Computed values

With GGA-PBEsol, we obtain for the neutral V_N defect in LaAuN (lanthanum gold nitride) (P4/nmm) (24-atom host supercell, chemical potentials taken from the elemental phases) a formation energy of 0.8 eV. Calculations on the (0 0 1) surface of ScSnTe (scandium tin telluride) (P4/nmm) (slab thickness = 8.8 Å) with r2SCAN+SOC yield a density of states within about 0.2 eV of the Fermi level of 0.722 states/eV per atom. Calculations on the (11-20) surface of SrZn3 intermetallic (R-3m) (slab thickness = 6.5 Å) with HSE yield a density of states within about 0.2 eV of the Fermi level of 0.503 states/eV per atom. With BLYP, we obtain for the (1 1 0) surface of SrCaInN (strontium calcium indium nitride) (Cmcm) (slab thickness = 10.6 Å) (remark: doubtful: it includes the strain energy of another functional's geometry) a surface energy of 0.7 J/m². Calculations on a neutral Sn vacancy in CaIrSn (P31m) (27-atom cell, from the pure elements) with AM05 (remark: doubtful: it includes the strain energy of another functional's geometry) yield a formation energy of 2.7 eV. Calculations on the Hf_Ta defect in wolframite-type scandium tantalate (1 of 4 replaced) with r²SCAN (remark: doubtful) yield a substitution energy of 1.4 eV. Calculations on Sr substituting for Ba (7-fold site) in Ba3Zn3Ga (P-1) (1 in 12) with HSE (remark: doubtful: it relaxed to a cell whose proportions differ from the given one's by over 8%) yield a density of states within about 0.4 eV of the Fermi level of 0.693 states/eV per atom. With MACE-MPA-0 (machine-learned potential), we obtain for the Co_Rh defect in RhSn intermetallic (P-3m1) (1 of 18 replaced) a substitution energy of 1.0 eV.